According to r2SCAN-D4/SMD//B3LYP-D4, H3O⁺-mediated Si–O bond hydrolysis in SiF3–OSiH3 (SiO2 cluster model) in aqueous solution (extra explicit waters: 2, etchant: 1 M, mechanism: associative) (remark: this method missed its lab check; the vibrations don't confirm a saddle; probably too high, as the hydronium must stay beside the bond) has a ΔG‡(TS1) vs. separated reactants (Si–O formation, 25 °C) of 61.5 kJ/mol.
At the ωB97M-V/C-PCM//B3LYP-D4 level, the aqueous cleavage of the Ge-O bond of Ge(GeH3)3-OGeH3 (a cluster model of germanium's native oxide) by acid hydrolysis with H3O⁺ (extra explicit waters: 3, etchant: 1 M, mechanism: associative) (remark: this method missed its lab check; no saddle was found, so a constrained structure stands in for it) shows a ΔG‡(TS1) vs. separated reactants (Ge–O formation, 25 °C) of 50.2 kJ/mol.
According to ωB97M-V/C-PCM//B3LYP-D4, hydrolytic Si–Br bond cleavage by aqueous acid (H3O⁺) in the Si(SiH3)3–Br cluster model of halogen-etched Si (1 further explicit water, etchant at 1 mol/L, associative path) (remark: this method missed its lab check; no saddle was found, so a constrained structure stands in for it; with so few waters the separated reactants lie too high, so the etchant seems too reactive) has a ΔG‡(TS1) vs. separated reactants (Si–O formation, 25 °C) of 94.8 kJ/mol and a ΔG of TS2 vs. separated reactants (Si–Br cleavage, 25 °C) of 120.3 kJ/mol.
At the DLPNO-CCSD(T)/CBS//B3LYP-D4 plus ωB97M-V/SMD solvation level, the wet-chemical step in which aqueous HF2⁻ breaks the Si-Cl bond on post-halogen-etch silicon (modeled as the cluster Si(SiH3)3-Cl) (extra explicit waters: 2, etchant: 1 M, mechanism: associative) (remark: this method missed its lab check; in ωB97M-V/SMD it lies below a neighboring minimum, so is no barrier from that side) shows a ΔG‡(TS1) vs. separated reactants (Si–F formation, 25 °C) of 21.2 kJ/mol.
According to DLPNO-CCSD(T)/CBS//B3LYP-D4 plus ωB97M-V/SMD solvation, aqueous Si–N bond cleavage in Si(NH2)3-NH2 (Si3N4 cluster model) by H2O with the assistance of H3PO4 (extra explicit waters: 3, etchant: 1 M, mechanism: associative) (remark: this method missed its lab check) has a ΔG‡(TS1) vs. separated reactants (Si–O formation, 25 °C) of 11.7 kJ/mol, a relative free energy ΔG of the adduct IM1 at 25 °C (separated reactants taken as zero) of -5.0 kJ/mol, a Gibbs energy ΔG of the 2nd intermediate (addition complex) relative to the infinitely separated reactants at 25 °C of -68.0 kJ/mol and a Gibbs energy ΔG of transition state 3 (hydrogen transfer step) with respect to infinitely separated reactants at 25 °C of -56.3 kJ/mol.
At the LC-ωPBE-D3(BJ)/SMD//B3LYP-D4 level, the reaction in water in which H2O2 oxidizes the Si–C bond of Si(OH)F2-CH3 (a molecular model of an organosilicate low-k material) (microsolvated by 3 additional H2O, c(etchant) = 1 mol/L, oxidation in multiple steps) (remark: this method missed its lab check; in ωB97M-V/SMD it lies below a neighboring minimum, so is no barrier from that side) shows a free energy of TS1 (Si–O formation with H transfer) relative to the isolated reactants at 25 °C of 51.6 kJ/mol.
According to LC-ωPBE-D3(BJ)/SMD//B3LYP-D4, the aqueous cleavage of the Si-Si bond of Si(OH)3-Si(SiH3)3 (a cluster model of silicon) by water (3 further explicit waters, in pure water, associative path) (remark: this method missed its lab check; in ωB97M-V/SMD it lies below a neighboring minimum, so is no barrier from that side) has a ΔG‡(TS1) vs. separated reactants (Si–O formation, 25 °C) of 62.5 kJ/mol.
According to r2SCAN-D4/SMD//B3LYP-D4, the wet chemical oxidation of the Si-Sn bond in SiGeSn (cluster model SiH2(OH)-SnH3) by aqueous H2O2 (microsolvated by 3 additional H2O, c(etchant) = 1 mol/L, oxidation in multiple steps) (remark: this method missed its lab check; in ωB97M-V/SMD it lies below a neighboring minimum, so is no barrier from that side) has a Gibbs free energy of the first transition state (Si-O bond formation and 2 H transfers) relative to the separated reactants at 25 °C of 48.7 kJ/mol and a ΔG‡ of TS2 (2 H transfers) measured from the separated reactants at 25 °C of 48.5 kJ/mol.
According to DLPNO-CCSD(T)/CBS//B3LYP-D4 plus ωB97M-V/SMD solvation, the reaction of the OH⁻ anion with SiF3–OSiH3 (model compound for SiO2) that cleaves the Si–O linkage in water (no additional explicit waters, 1 M etchant, associative pathway) (remark: this method missed its lab check; no saddle was found, so a constrained structure stands in for it; with so few waters the separated reactants lie too high, so the etchant seems too reactive) has a ΔG‡(TS1) vs. separated reactants (Si–O formation, 25 °C) of 20.6 kJ/mol.
At the r2SCAN-D4/SMD//B3LYP-D4 level, the reaction of the HF2⁻ anion with SiF3–OSi(OH)3 (model compound for SiO2) that cleaves the Si–O linkage in water (extra explicit waters: 4, etchant: 1 M, mechanism: associative) (remark: this method missed its lab check; in ωB97M-V/SMD it lies below a neighboring minimum, so is no barrier from that side) shows a free energy of TS1 (Si–F formation with H transfer) relative to the isolated reactants at 25 °C of -1.7 kJ/mol and a Gibbs energy ΔG of transition state 3 (hydrogen transfer step) with respect to infinitely separated reactants at 25 °C of -51.5 kJ/mol.
According to ωB97M-V/SMD//B3LYP-D4, V-O bond breaking by H2O2(aq), without O-O scission, in V2O5 modeled as a VO(OH)2-OVO(OH)2 cluster (with 3 extra explicit water molecules and 1 M etchant, route where the new group first attaches to the metal) (remark: this method missed its lab check; includes the metal's uptake of water; the metal may hold too few waters; forms with a further bridge, which can be much lower, were left out) has a ΔG‡(TS1) vs. separated reactants (V–O formation, 25 °C) of 42.5 kJ/mol, a relative Gibbs energy ΔG of INT2 (bond uncleaved, incoming non-water group bound to the metal, 25 °C, separated reactants as zero) of 20.3 kJ/mol and a Gibbs energy ΔG of transition state 3 (hydrogen transfer step) with respect to infinitely separated reactants at 25 °C of 28.3 kJ/mol.
At the DLPNO-CCSD(T)/CBS//B3LYP-D4 plus ωB97M-V/SMD solvation level, hydrolytic P–O bond scission of PH(O)(OCH2CH3)-OCH2CH3 by H3O⁺ in aqueous acid (extra explicit waters: 3, etchant: 1 M, mechanism: associative) (remark: this method missed its lab check; probably too high, as the hydronium must stay beside the bond) shows a Gibbs free energy of the first transition state (P-O bond formation and 2 H transfers) relative to the separated reactants at 25 °C of 121.2 kJ/mol and a Gibbs free energy of the product complex relative to the separated reactants at 25 °C of 26.5 kJ/mol.